Within OFR2, Al1 In2 N4 Sc1 (R3̄m) ((0001) biaxial strain, ε = +3.6%) is found to have a volume of 11.9 Å³/atom. monoclinic wolframite-type copper tungstate ((010) biaxial strain, ε = +2%) was studied in PET-OMat-S (machine-learned potential) (remark: not the ground state), where its lowest optical phonon at the zone centre (negative if imaginary) equals 77.35 cm⁻¹. In2 Mg1 Sr1 Zn2 (P3̄m1) (constrained to the SrMgAg₂Zn₂ lattice) was studied in DFT-PBEsol, where its resistivity times mean free path, ρλ (along c) equals 18.12 10⁻¹⁶ Ω m². SrCu3S2O2 (Amm2) was studied in WC (remark: doubtful: it relaxed to a cell whose proportions differ from the given one's by over 8%), where its density of states within about 0.4 eV of the Fermi level equals 0.244 states/eV per atom and its highest zone-centre vibration of the computed cell equals 455.4 cm⁻¹.